Formula  System  Functional  Remark  Ru 3d5/2 binding energy (referenced to the Fermi level, calibrated to one measured line) [eV]  Ru 3d5/2 CLS relative to the substrate component [eV]
bare Ru(0001)  surface Ru atom (bonded to 9 Ru, and to 2 C of the adsorbate; 0.1 Å above the adsorbate-free surface's top heavy atom; one of 2 alike) beside intact adsorbed (benzene)(1,3-cyclohexadiene)ruthenium, coverage 0.99 per nm²  RPBE ΔSCF on r2SCAN+rVV10 geometries  its lab check passed, but had no case like this; partly dissociated, with a bond stretched by over 18%  279.74  -0.26